Computed values

V4Cu5O12 (C2/c) by LDA → density of states within about 0.4 eV of the Fermi level 0.542 states/eV per atom, spin polarisation near the Fermi level 37.14 %, largest spin moment on one atom 0.686 μB
scheelite-type NaO4I, +1% biaxial strain parallel to (001), zero out-of-plane strain by PBEsol → static dielectric constant 9.4 [measured: unstrained NaO4I (scheelite structure, I41/a): static permittivity 6.3 (polycrystal, 298 K)]